C12H8MnN2O4 (space group C2/c) | r2SCAN+rVV10 | C 2p electron count per atom (filled states) 2.4 | band center ε_2p − E_VBM of occupied C states -5.93 eV | O 2p electron count per atom (filled states) 4.7 | band center ε_2p − E_VBM of occupied O states -4.38 eV
BaLuF5 (space group C2/c) | DFT-r2SCAN | Ba 5p electron count per atom (filled states) 5.9 | band center ε_5p − E_VBM of occupied Ba states -8.71 eV | Lu 5d electron count per atom (filled states) 1.0 | band center ε_5d − E_VBM of occupied Lu states -2.61 eV | Lu 4f electron count per atom (filled states) 14 | band center ε_4f − E_VBM of occupied Lu states -0.34 eV
Y₂PdGe₃ (space group Fmmm, orthorhombic) | DFT-r2SCAN | Ge 4p electron count per atom (filled states) 3.0 | mean energy of the filled germanium 4p states measured from the Fermi level -3.54 eV
W₃NiIr₄ (space group I4/mmm, tetragonal) | DFT-r2SCAN | W 5d electron count per atom (filled states) 4.9 | mean energy of the filled tungsten 5d states measured from the Fermi level -3.57 eV | Ni 3d electron count per atom (filled states) 8.8 | mean energy of the filled nickel 3d states measured from the Fermi level -2.00 eV | Ir 5d electron count per atom (filled states) 7.9 | mean energy of the filled iridium 5d states measured from the Fermi level -3.84 eV
NbRh₃In₂ (space group P4/mmm, tetragonal) | DFT-r2SCAN | Nb 4d electron count per atom (filled states) 4.0 | mean energy of the filled niobium 4d states measured from the Fermi level -2.66 eV | Rh 4d electron count per atom (filled states) 8.4 | mean energy of the filled rhodium 4d states measured from the Fermi level -2.67 eV | In 5s electron count per atom (filled states) 1.0 | mean energy of the filled indium 5s states measured from the Fermi level -6.91 eV
Ca2AgZn (space group P4/mmm) | DFT-r2SCAN | Ag 4d electron count per atom (filled states) 9.9 | mean energy of the filled silver 4d states measured from the Fermi level -4.96 eV | Zn 3d electron count per atom (filled states) 10 | mean energy of the filled zinc 3d states measured from the Fermi level -7.20 eV
W₂NI₈ (space group P-1, triclinic) | r2SCAN+U+rVV10 | W 5d electron count per atom (filled states) 4.2 | mean energy of the filled tungsten 5d states measured from the Fermi level -3.22 eV | N 2p electron count per atom (filled states) 3.7 | mean energy of the filled nitrogen 2p states measured from the Fermi level -4.40 eV | I 5p electron count per atom (filled states) 5.1 | mean energy of the filled iodine 5p states measured from the Fermi level -2.04 eV
Na₂TlBiBr₆ (space group R3, rhombohedral) | r2SCAN+rVV10 | Br 4p electron count per atom (filled states) 5.5 | band center ε_4p − E_VBM of occupied Br states -1.73 eV
Sc3FeIn3Ge2 (space group P-62m) | DFT-r2SCAN | In 5p electron count per atom (filled states) 2.3 | mean energy of the filled indium 5p states measured from the Fermi level -3.67 eV | Ge 4s electron count per atom (filled states) 1.3 | mean energy of the filled germanium 4s states measured from the Fermi level -9.06 eV | Ge 4p electron count per atom (filled states) 3.2 | mean energy of the filled germanium 4p states measured from the Fermi level -3.12 eV
La₂Pd₄PtSn₃ (space group P-4m2, tetragonal) | DFT-r2SCAN | La 5d electron count per atom (filled states) 2.0 | mean energy of the filled lanthanum 5d states measured from the Fermi level -2.43 eV | La 4f electron count per atom (filled states) 0.2 | mean energy of the filled lanthanum 4f states measured from the Fermi level -1.81 eV | Pd 4d electron count per atom (filled states) 9.3 | mean energy of the filled palladium 4d states measured from the Fermi level -3.29 eV
CaRh₆Zn₅ (space group Immm, orthorhombic) | DFT-r2SCAN | Rh 4d electron count per atom (filled states) 8.7 | mean energy of the filled rhodium 4d states measured from the Fermi level -1.83 eV | Zn 3d electron count per atom (filled states) 10 | mean energy of the filled zinc 3d states measured from the Fermi level -6.69 eV
V₂Co₉Ni (space group P4/mmm, tetragonal) | DFT-r2SCAN | V 3d electron count per atom (filled states) 3.9 | mean energy of the filled vanadium 3d states measured from the Fermi level -2.83 eV | Co 3d electron count per atom (filled states) 7.8 | mean energy of the filled cobalt 3d states measured from the Fermi level -2.66 eV | Ni 3d electron count per atom (filled states) 8.8 | mean energy of the filled nickel 3d states measured from the Fermi level -2.50 eV